DFT results

At the r²SCAN+rVV10 level, InGaPAs [Pmm2] (3 + 3 superlattice) shows a mean electron mass of 0.06 electron masses.
According to GGA-PBEsol, Br₂ClCsSn [Pmmm] (remark: doubtful) has a mean electron mass of 0.96 electron masses.
At the GGA-PBEsol level, BaO₆SnSrZr [P4mm] ((1,1) superlattice) shows a mean electron mass of 0.32 electron masses.
At the GGA-PBEsol level, LaScTa2O8 [I-4] shows a mean electron mass of 3.49 electron masses.
At the r²SCAN level, Ge₂MgN₄Sn [Cm] shows a mean electron mass of 0.61 electron masses.
At the GGA-PBEsol level, ordered Cd₀.₂₅Mg₀.₇₅Se₀.₅S₀.₅ [Cm] ((1,1) superlattice) shows a mean electron mass of 0.20 electron masses.
According to GGA-PBE, PdPtAs4 [P-1] (1 + 1 superlattice) (remark: doubtful: the k-points may have missed a band edge, or a crossing of bands) has a mean electron mass of 0.22 electron masses.
According to GGA-PBE, ordered Ta₀.₅Nb₀.₅N [Imm2] ((1,1) superlattice) has a mean electron mass of 0.48 electron masses.